Calculated properties

According to r2SCAN+U, MgFe3B8O16 (space group C2) has a calculated density of 3.94 g/cm^3. Measurements on KCoO2 (tetragonal, P4/nmm) find a density of 3.65 g/cm³ (powder, directly measured, not X-ray density). At the r2SCAN+U level, KCoO2 (space group I-42d, no. 122) shows a calculated density of 3.45 g/cm^3 and a signed distance to the hull of all other phases (positive above) of 45 meV per atom. According to DFT (r2SCAN), Cr2Fe3Ge2 (space group R3m, no. 160) has a calculated density of 7.41 g/cm^3, a signed distance to the hull of all other phases (positive above) of 83 meV per atom, a cohesive energy E_c of 4.07 eV atom⁻¹ and a total DOS at the Fermi energy of 0.32 per eV per atom. According to DFT (r2SCAN), VCrB4 (space group R3m) has a calculated density of 5.02 g/cm^3, a signed distance to the hull of all other phases (positive above) of 62 meV per atom, a cohesive energy E_c of 5.99 eV atom⁻¹ and a total DOS at the Fermi energy of 0.34 per eV per atom. In experiments on LiVO3 (C2/c), the density is 3.0005 g/cm³ (monoclinic). According to r2SCAN+rVV10, clinopyroxene-type LiVO3 has a calculated density of 3.10 g/cm^3, a signed distance to the hull of all other phases (positive above) of 3 meV per atom and a cohesive energy E_c of 5.57 eV atom⁻¹. According to DFT (PBE), LaMgPtSn (space group F-43m, no. 216) has a calculated density of 8.68 g/cm^3, a cohesive energy E_c of 4.21 eV atom⁻¹ and a total DOS at the Fermi energy of 0.53 per eV per atom. According to r2SCAN+rVV10, BaSbO2(OH)3 (space group P1) has a calculated density of 5.35 g/cm^3, a signed distance to the hull of all other phases (positive above) of 49 meV per atom and a cohesive energy E_c of 4.37 eV atom⁻¹. According to r2SCAN+rVV10, Li3Cd2Fe3S8 (space group Cc, no. 9) has a calculated density of 3.33 g/cm^3, a signed distance to the hull of all other phases (positive above) of 33 meV per atom and a cohesive energy E_c of 3.78 eV atom⁻¹. At the DFT (r2SCAN) level, Cs2SnBiAs (space group Ima2, no. 46) shows a calculated density of 4.84 g/cm^3 and a cohesive energy E_c of 2.45 eV atom⁻¹. According to DFT (r2SCAN), GdAu2 (space group Fddd) has a calculated density of 13.91 g/cm^3, a cohesive energy E_c of 4.37 eV atom⁻¹ and a total DOS at the Fermi energy of 0.537 per eV per atom. According to DFT (PBE), Li7ZnSi (space group P-3m1, no. 164) has a calculated density of 1.67 g/cm^3, a signed distance to the hull of all other phases (positive above) of 11 meV per atom, a cohesive energy E_c of 2.05 eV atom⁻¹ and a total DOS at the Fermi energy of 0.27 per eV per atom. At the DFT (r2SCAN) level, ZrOsSi (space group Ima2, no. 46) shows a calculated density of 10.78 g/cm^3, a signed distance to the hull of all other phases (positive above) of -112 meV per atom, a cohesive energy E_c of 7.07 eV atom⁻¹ and a total DOS at the Fermi energy of 0.31 per eV per atom.